Calculated properties

crystal & symmetry & system & functional & remark & electron effective mass [m_0] \\
\hline
defect chalcopyrite HgIn2Se4 & - & +1.5% biaxial strain in the (001) plane & PBE & - & 0.09 \\
Sn4S3Se & Imm2 & - & PBE & doubtful: the gap is so narrow that the bands may be inverted & 0.20 \\
Si5GeN8 & Pm & - & GFN1-xTB (tight binding) & - & 0.88 \\
Sc4InN5 & R-3m & - & LDA (VWN) & - & 0.37 \\
MnPS3 & C2/m & +0.75% uniaxial strain along [010] & LDA & - & 1.40 \\
MgCdZn2O4 & R3m & +1.5% biaxial strain in the (0001) plane & PBE & - & 0.15 \\
Ba2TiPbO6 & P4/mmm & - & PBE & - & 0.28 \\
Ge3SnTi2O9 & P4/mmm & - & PBE & - & 0.30 \\